Simulation summary

Compound  Symmetry  Functional  Result
LiPbUCl6  P-31c  r2SCAN+U  avg. Bader charge (Li) 0.92 e; avg. Bader charge (Pb) 1.38 e; avg. Bader charge (U) 2.15 e; avg. Bader charge (Cl) -0.74 e
U5O12Cl  Pmma  r2SCAN+U  avg. Bader charge (U) 2.90 e; avg. Bader charge (O) -1.15 e; avg. Bader charge (Cl) -0.69 e
MnHfF6  Fm-3m  r2SCAN+U  avg. Bader charge (Mn) 1.71 e; avg. Bader charge (Hf) 2.94 e; avg. Bader charge (F) -0.77 e
KLiCeBr6  P-31c  r2SCAN+rVV10  avg. Bader charge (K) 0.86 e; avg. Bader charge (Li) 0.91 e; avg. Bader charge (Ce) 2.06 e; avg. Bader charge (Br) -0.64 e
Rb3TlTe2O8  P-3m1  r2SCAN  avg. Bader charge (Rb) 0.89 e; avg. Bader charge (Tl) 0.88 e; avg. Bader charge (Te) 3.09 e; avg. Bader charge (O) -1.22 e
Ni2RuZn  P4/mmm  r2SCAN  avg. Bader charge (Ni) -0.09 e; avg. Bader charge (Ru) -0.02 e; avg. Bader charge (Zn) 0.21 e
La2Rh2Ga  Immm  r2SCAN  avg. Bader charge (La) 1.33 e; avg. Bader charge (Rh) -1.22 e; avg. Bader charge (Ga) -0.23 e
Mg4IrPdSi2  P-6m2  r2SCAN  avg. Bader charge (Mg) 1.56 e; avg. Bader charge (Ir) -3.43 e; avg. Bader charge (Pd) -2.38 e; avg. Bader charge (Si) -0.20 e